Formula  System  Functional  Remark  Energy cost of removal at the easiest site found, with any ligands abstracted from the surface [eV]
initially adsorbate-free hexagonal La2O3(0001) bearing 11.6 adsorbed HCl per nm²  removal of one surface atom as H2O(g), in-plane supercell area: 1.20 nm2  HSE06//r²SCAN+rVV10  not checked against measurements; a rebuilt layer, which a real surface needn't reach; an upper bound  1.07